Computed values

| formula | space group | functional | remark | net spin moment [μB/atom] |
|---|---|---|---|---|
| NaCaP | P-62m | r2SCAN | - | 0.00 |
| MoMn3AlAs4 | Ama2 | r²SCAN+rVV10 | - | 1.09 |
| orthorhombic AgYSrTe3 | Pnma, No. 62 | r²SCAN+rVV10 | - | 0.00 |
| orthorhombic AlInSr2O5 | Pnma, No. 62 | r2SCAN | - | 0.00 |
| orthorhombic NaSi2N3 | Cmc2_1, No. 36 | r2SCAN | - | 0.00 |
| VZnC | P4/nmm | r2SCAN | - | 0.00 |
| tetragonal Pd5CoSi2 | P-4, No. 81 | r2SCAN | - | 0.00 |
| monoclinic Cr5MnN3 | Cm, No. 8 | PBEsol | - | 0.11 |
| AlOsO4 | C2/m | r2SCAN | - | 0.00 |
| monoclinic MgSiO5C | Pc, No. 7 | r²SCAN+rVV10 | - | 0.00 |
| Cu4Fe2O5 | Pc | r²SCANh | - | 0.00 |
| TeSO | P-62m | r²SCAN+rVV10 | - | 0.00 |
| Li6LaAs3 | R3m | r2SCAN | - | 0.00 |
| SnO | Pmn21 | r²SCAN+rVV10 | - | 0.00 |
| orthorhombic Ru3TiB2 | Pmc2_1, No. 26 | r2SCAN | - | 0.00 |
| orthorhombic MgCu4O3 | Immm, No. 71 | r2SCAN | - | 0.00 |
| Er2Fe6Co6P7 | P-6 | r2SCAN | 4f moments left out | 0.18 |
| monoclinic CuBiBaF7 | P2/c, No. 13 | r2SCAN | - | 0.00 |
| carbon dioxide phase I | - | r2SCAN | - | 0.00 |
| orthorhombic MnNa3O4 | Pmn2_1, No. 31 | r²SCAN+U | the magnetic order is undecided | 0.25 |
| monoclinic V2MgO3 | C2/m, No. 12 | HSE06 | - | 0.00 |
| hexagonal BeMgTe2 | P6_3mc, No. 186 | r²SCAN+rVV10 | - | 0.00 |
| monoclinic NbCoSr3N4 | P2_1/c, No. 14 | r2SCAN | - | 0.00 |
| FeGa2Sn | P-1 | r2SCAN | - | 0.00 |
| SnWO5 | P21/c | r²SCAN+rVV10 | - | 0.00 |
| monoclinic Ag2LiF6 | C2/c, No. 15 | r2SCAN | - | 0.00 |
| tetragonal Hf2O3 (hafnium sesquioxide) | P4_2/nmc, No. 137 | r2SCAN | - | 0.00 |
| triclinic InCu5Te4 | P1, No. 1 | r²SCAN+rVV10 | - | 0.00 |
| trigonal Mg7B | P-3m1, No. 164 | r2SCAN | - | 0.00 |
| marcasite-type osmium diphosphide | Pnnm, No. 58 | r²SCAN+rVV10 | - | 0.00 |
| monoclinic Al2ZnGeSe6 | C2, No. 5 | r²SCAN+rVV10 | - | 0.00 |
| orthorhombic Sn3GaAs5 | C222, No. 21 | r²SCAN+rVV10 | - | 0.00 |